Relaxed structures from a DFT study of the reaction AsH2* → AsH* + H* (decomposition of an adsorbed fragment; the group's H moves to a surface Ge atom that is three or more bonds from its site, and its As atom bonds to a surface Ge atom that is two bonds from its site) at the two atoms of one dimer (Ge-AsH2 and Ge-H) on otherwise clean Ge(001)-2×1

They can include metastable forms and reference structures, such as a clean host or a free molecule. Learned potentials proposed many of the starting structures, and made any amorphous part.

A slab (AsGe112H35), relaxed in r2SCAN+rVV10 with the first 64 atoms held:
148
Lattice="16.001 0 0 0 16.001 0 0 0 25" pbc="T T F"
H 2 0.829 6
H 6 0.829 6
H 10.001 0.829 6
H 14.001 0.829 6
H 2 3.171 6
H 6 3.171 6
H 10.001 3.171 6
H 14.001 3.171 6
H 2 4.829 6
H 6 4.829 6
H 10.001 4.829 6
H 14.001 4.829 6
H 2 7.171 6
H 6 7.171 6
H 10.001 7.171 6
H 14.001 7.171 6
H 2 8.83 6
H 6 8.83 6
H 10.001 8.83 6
H 14.001 8.83 6
H 2 11.172 6
H 6 11.172 6
H 10.001 11.172 6
H 14.001 11.172 6
H 2 12.83 6
H 6 12.83 6
H 10.001 12.83 6
H 14.001 12.83 6
H 2 15.172 6
H 6 15.172 6
H 10.001 15.172 6
H 14.001 15.172 6
Ge 2 2 7
Ge 6 2 7
Ge 10.001 2 7
Ge 14.001 2 7
Ge 2 6 7
Ge 6 6 7
Ge 10.001 6 7
Ge 14.001 6 7
Ge 2 10.001 7
Ge 6 10.001 7
Ge 10.001 10.001 7
Ge 14.001 10.001 7
Ge 2 14.001 7
Ge 6 14.001 7
Ge 10.001 14.001 7
Ge 14.001 14.001 7
Ge 0 2 8.414
Ge 4 2 8.414
Ge 8.001 2 8.414
Ge 12.001 2 8.414
Ge 0 6 8.414
Ge 4 6 8.414
Ge 8.001 6 8.414
Ge 12.001 6 8.414
Ge 0 10.001 8.414
Ge 4 10.001 8.414
Ge 8.001 10.001 8.414
Ge 12.001 10.001 8.414
Ge 0 14.001 8.414
Ge 4 14.001 8.414
Ge 8.001 14.001 8.414
Ge 12.001 14.001 8.414
Ge 7.984 0 9.832
Ge 15.971 -0.001 9.832
Ge 4.023 4.004 9.838
Ge 7.943 4.003 9.836
Ge 11.991 4.006 9.841
Ge 15.933 4 9.825
Ge 4.054 7.99 9.811
Ge 7.985 7.994 9.812
Ge 12.078 7.984 9.8
Ge 15.994 7.998 9.822
Ge 4.009 12.009 9.815
Ge 7.954 12.005 9.814
Ge 12.044 12.02 9.801
Ge 15.948 12.005 9.82
Ge 4.062 15.998 9.832
Ge 12.032 15.993 9.847
Ge 2.023 0.002 11.143
Ge 1.965 3.999 11.144
Ge 2.036 8 11.146
Ge 10.048 7.957 11.094
Ge 1.973 12.002 11.147
Ge 10.006 12.051 11.098
Ge 9.951 4.03 11.2
Ge 9.997 15.978 11.201
Ge 13.961 3.996 11.331
Ge 6.016 7.968 11.3
Ge 14.033 7.996 11.315
Ge 5.972 12.02 11.296
Ge 13.987 12.018 11.322
Ge 6.035 15.997 11.348
Ge 14.008 15.991 11.347
Ge 5.986 4.012 11.359
Ge 10.128 10.003 12.328
Ge 1.993 2 12.536
Ge 1.991 5.999 12.533
Ge 2.026 10.001 12.537
Ge 1.988 14.004 12.533
Ge 9.984 2.005 12.561
Ge 9.927 6.043 12.598
Ge 9.973 13.969 12.606
Ge 5.971 9.998 12.684
Ge 5.997 1.999 12.809
Ge 13.989 2 12.801
Ge 6.022 6.015 12.843
Ge 14.002 6.003 12.785
Ge 14.043 10.002 12.752
Ge 5.998 13.983 12.815
Ge 13.966 13.996 12.824
Ge 8.181 9.979 13.7
Ge 11.92 10.007 13.993
Ge 3.904 1.871 14.135
Ge 0.079 2.123 14.132
Ge 0.082 5.867 14.136
Ge 11.9 6.045 14.11
Ge 3.904 6.131 14.126
Ge 3.948 9.87 14.133
Ge 0.105 10.125 14.12
Ge 0.074 13.862 14.132
Ge 3.899 14.131 14.126
Ge 11.903 1.858 14.154
Ge 8.079 2.132 14.163
Ge 11.857 14.071 14.164
Ge 8.085 5.992 14.272
Ge 8.046 13.863 14.252
Ge 3.006 4.003 14.919
Ge 0.994 7.997 14.916
Ge 3.022 11.995 14.911
Ge 0.977 15.992 14.917
Ge 9.019 0.009 14.982
Ge 10.954 3.963 14.959
Ge 11.214 8.077 15.312
Ge 8.719 8.24 15.318
Ge 8.801 11.676 15.329
Ge 11.287 11.964 15.304
Ge 0.615 3.993 15.746
Ge 3.387 7.998 15.744
Ge 0.631 11.99 15.74
Ge 3.368 15.999 15.746
Ge 8.588 4.016 15.787
Ge 11.404 15.976 15.755
H 11.775 8.12 16.744
H 11.79 11.855 16.756
As 7.981 9.979 17.042
H 9.245 9.963 17.895
